Simulation summary

formula, case, method, remark, result
P_Al substitutional defect at the Σ7 (321)[-111] symmetric tilt GB in RuAl (CsCl type), "lowest-energy site, one solute atom per 1.00 nm²", r2SCAN, -, shortest P-Ru distance from the solute 2.31 Å; shortest P-Al distance from the solute 2.72 Å; Bader charge of the P solute -0.30 e; Voronoi volume of the P solute 11.7 Å³
perovskite SrTiO3 with 1 Y for Ti and 1 Nb for Ti in 4 formula units, "lowest arrangement found, stress-free, space group P1", PBEsol, not checked against measurements, "lowest zone-center optical phonon (20-atom cell, no LO-TO splitting) 56 cm-1; highest zone-center optical phonon (20-atom cell, no LO-TO splitting) 803 cm-1"
hydroxylated monoclinic ZrO2(-111) with 4.5 bridging OH nm⁻², "MoO2Cl2 adsorbed on a full inhibitor layer of butylphosphonic acid (bound by BuPO3H2 + OH* → PC4H10O3* + H2O; 4.5 per nm²), less one molecule per cell,, 1.33 nm² surface unit cell, gas-phase pressure of 10 Pa", transition-state theory on HSE06-D3(BJ)//r²SCAN+rVV10, not checked against measurements; the reference layer relaxed to a lower form; with estimated vibrations, "log10 of the equilibrium fractional coverage by the intact molecule, ignoring reactions (400 °C) -7.4"
O-site F dopant in amorphous InGaZnO (In/Ga/Zn = 2/3/1), "oxygen position formerly bound to gallium (1.83 Å) and indium (2.01, 2.33 Å), electron chemical potential at the CBM, atomic references ½F2 and ½O2", HSE06, a learned potential made the glass; not checked against measurements; one site in one model, formation energy (charge +1) -0.61 eV